Computed values

monoclinic CdZn₄S₂Te₃ (Cm), neutral Zn vacancy (site 1 of 4), 30-atom supercell, referenced to the pure elements by WC (remark: doubtful: it includes the strain energy of another functional's geometry) => formation energy 2.27 eV
trigonal TlGeSbBr₆ (P312), (112̄0) slab, film thickness 3.6 Å by DFT-HSE06 => average nearest-neighbor distance 2.576 Å, slab thickness d between the centres of the outermost atoms 3.194 Å, smallest interatomic separation 2.362 Å
trigonal Ba₈S₇O (P3̄m1) by SevenNet-l3i5 (machine-learned potential) => Hill-averaged shear modulus G_H 17.61 GPa, VRH-averaged elastic modulus E 46.45 GPa, frequency of the highest optical mode at Γ in the computed cell 243.7 cm-1, mixing enthalpy with respect to P63/mmc BaO and P63/mmc BaS 49.68 meV/atom, Poisson's ratio ν_H in the Hill approximation 0.319, speed of sound (longitudinal, polycrystalline) 3.894 km/s
ε-Fe2N-type tungsten semicarbide, Pb substitutional on W, 1-in-18 replacement by DFT-r2SCAN => lattice parameter along the a axis 5.268 Å, lattice parameter c 4.801 Å, average bond length at the dopant site (3 nearest neighbors) 2.425 Å, relative change in mean atomic volume 2.877 %